First-principles data

Compound	Case	Theory	Remark	Result
amorphous SiBCN with 8% H (modelled as Si28B24N54C8H10)	reaction B-C + HBr → B-Br + H-C of one molecule with one B-C bond, at one 1.61 Å bond picked for a low transition state and for a low product, with the attacked B bonded to 2 N and 1 C, and the leaving C to 4 B at angles of 109°, 111° and 118° to the bond, before the molecule comes	r2SCAN+rVV10	the glass is a bond-switching model	q_Bader(attacked B) 2.16 e; QTAIM charge of the leaving C atom -2.48 e
B- and P-doped silica glass with B:P:Si = 3:2:14 (simulated as Si28B6P4O75)	reaction B-O + CH3OH → B-OCH3 + H-O of one molecule with one B-O bond, one 1.37 Å B–O bond chosen for a low transition state, attacked B bonded to 3 O, leaving O bonded to 1 B and 1 Si at 125° to the bond, at the transition state	r2SCAN+rVV10	the glass is a bond-switching model	q_Bader(attacked B) 2.42 e; QTAIM charge of the leaving O atom -1.52 e; partial charge (Bader) on the molecule's O -1.32 e; Bader charge of the transferred hydrogen 0.63 e